| crystal | space group | system | functional | remark | formation energy [eV] |
|---|---|---|---|---|---|
| ordered Cd0.5Zn0.5Al2O4 | Cm | neutral Al vacancy (VAl) (site 2 of 4), 28-atom supercell, elemental reference states | DFT (LDA) | doubtful: it includes the strain energy of another functional's geometry | 11.44 |
| tetragonal perovskite O3PbTi | - | neutral Pb-on-Ti antisite (PbTi), 30-atom supercell, elemental reference states | PW91 | doubtful: it includes the strain energy of another functional's geometry | 8.23 |
| ordered CdSe0.625Te0.375 | Cm | neutral Se vacancy (VSe) (site 3 of 5), 32-atom supercell, elemental reference states | DFT (PBEsol) | doubtful | 2.63 |
| GaAlP2 | R3m | neutral Al-on-P antisite (next to 1 Al and 3 Ga), 28-atom cell, from the pure elements | PET-OMat-S (machine-learned potential) | - | 3.19 |
| β-InSe | P63/mmc | neutral In vacancy (VIn), +1.5% biaxial (0001) strain, 32-atom supercell, In-rich conditions | PBE+D3(BJ) | - | 2.57 |
| BaO3Ti | Pm | neutral Li interstitial defect (Li_i), 30-atom supercell, elemental reference states | DFT (PBEsol) | - | 0.62 |
| Al6NbTi | C2/m | neutral Nb-on-Al antisite (NbAl) (next to 8 Al, 3 Nb and 1 Ti), 24-atom supercell, elemental reference states | DFT (LDA) | - | 1.72 |
| Al3Cu2 | P-1 | neutral N interstitial defect (N_i), 35-atom simulation cell, Cu-rich chemical potentials | PET-OMAD-S (machine-learned potential) | - | -0.76 |
| S4SnZr | P-3m1 | neutral S-on-Sn antisite (SSn), 24-atom supercell, elemental reference states | DFT (PBEsol) | doubtful: it includes the strain energy of another functional's geometry | 2.82 |
| cubic NZr | - | neutral Zr vacancy (VZr), 32-atom simulation cell, N-rich chemical potentials | DFT (PBEsol) | doubtful | -0.31 |
| AlN | - | neutral Al vacancy (VAl), 36-atom simulation cell, N-rich chemical potentials | MACE-MPA-0+D3(BJ) (machine-learned potential) | - | 5.67 |
| MgO | Fm-3m | neutral O vacancy, 32-atom cell, O-rich | r²SCAN+rVV10 | - | 7.67 |
| CuPdIr₂B₂ | Cc, #9 | neutral copper on the boron site (next to 1 Cu, 4 Ir and 2 Pd), 24-atom simulation cell, with respect to the elemental phases | DFT (PBE) | - | 3.39 |
| ordered KTa0.5Nb0.5O3 | Fm-3m | neutral K vacancy (VK), 40-atom supercell, elemental reference states | DFT (PBEsol) | - | 4.40 |
| MoN | P63/mmc | neutral N vacancy (VN), 32-atom simulation cell, Mo-rich chemical potentials | DFT (LDA) | doubtful: it includes the strain energy of another functional's geometry | 0.59 |
| Al3As5Ga3Sb | P3m1 | neutral Ga vacancy (VGa) (site 3 of 3), 36-atom supercell, elemental reference states | PBE+D3(BJ) | doubtful: it includes the strain energy of another functional's geometry | 3.48 |
| ordered GeS0.25Se0.5Te0.25 | Pm | neutral Se vacancy (VSe) (site 2 of 2), 32-atom supercell, elemental reference states | rVV10 | - | 2.23 |
| Cu2Th | P6/mmm | neutral Ar interstitial defect (Ar_i), 36-atom simulation cell, Cu-rich chemical potentials | PET-MAD-S 1.6 (machine-learned potential) | - | 4.61 |
| ILiO3 | P3 | neutral I vacancy (VI), 30-atom supercell, elemental reference states | DFT (LDA) | doubtful: it includes the strain energy of another functional's geometry | 7.01 |
| ZrTi5N6 | C2/m | neutral N vacancy (next to 6 Ti), 24-atom cell, from the pure elements | MACE-MPA-0 (machine-learned potential) | - | 2.62 |
| Ge2Si3Sn | P3m1 | neutral Sn vacancy (VSn), 24-atom supercell, elemental reference states | DFT (LDA) | doubtful: it includes the strain energy of another functional's geometry | 1.82 |
| ordered MoS0.25Se1.75 | Pm | neutral H interstitial defect (H_i), 24-atom supercell, elemental reference states | rev-vdW-DF2 | - | 1.08 |
| N4Nb2TaZr | P-6m2 | neutral Zr-on-Nb antisite (ZrNb), 32-atom supercell, elemental reference states | MACE-MPA-0 (machine-learned potential) | - | -1.18 |
| C2CrTi | R-3m | neutral Ti vacancy (VTi), 28-atom supercell, elemental reference states | DFT (PBEsol) | - | 5.70 |